Crystal & Case & Theory & Remark & E(+2/+1) − E$_{V}$, with E$_{V}$ of amorphous In$_{2}$O$_{3}$ [eV] & E(+2/0) − E$_{V}$, with E$_{V}$ of amorphous In$_{2}$O$_{3}$ [eV] \\
\hline
an O vacancy with added S near the interface of amorphous HfO2 on amorphous In2O3 & 1.0 Å into the amorphous HfO2 from interface 1 & r²SCAN & one site in one model; one charge is only metastable; the same calculation in HSE06 missed its lab check & 1.95 & 1.20 \\